First-principles data

Crystal	Space group	Case	Theory	Ionization potential [eV]
Cd2Zn2S3Te	R3m	(11-20) surface, 6.1 Å film	HSE06	6.19